formula & case & functional & remark & result \\
\hline
Pca2₁ ZrO2 with 6.25% Nd on cation sites, compensated by vacancies on 1.56% of O sites & coherently strained (001) film, 0% biaxial, disorder represented by one Zr30Nd2O63 quasirandom cell, single ferroelectric domain, 1-axis long, 3-axis parallel to the fluorite-referenced polarization & r2SCAN+rVV10 & not checked against measurements & substrate-clamped piezoelectric constant d33,f in the out-of-plane direction -4.95 pm/V \\
ZnO (wurtzite), Cd content 8.33% of cation sites & (0001) layer biaxially strained by +1%, one quasi-random Zn44Cd4O48 structure, one polar domain & PBEsol & the same calculation in r2SCAN+rVV10 missed its lab check; the gap is narrow, which makes responses unsure & substrate-clamped piezoelectric constant d33,f in the out-of-plane direction 7.62 pm/V \\
wurtzite GaN co-doped with Mg (16.7% of cation sites) and Hf (16.7% of cation sites) & (0001) layer biaxially strained by 0%, one quasi-random Ga32Mg8Hf8N48 structure, one polar domain & PBEsol & the same calculation in r2SCAN+rVV10 missed its lab check & substrate-clamped piezoelectric constant d33,f in the out-of-plane direction 6.71 pm/V \\
polar orthorhombic (Pca21) ZrO2 with Ba on 3.12% of the cation sites and Mo on 3.12% of the cation sites & stress-free, one quasi-random Zr30BaMoO64 cell, single domain, axis 1 the long one and 3 along the polarization as counted from fluorite & PBEsol & not checked against measurements & effective d33,f of a film clamped by its substrate, along c -6.19 pm/V \\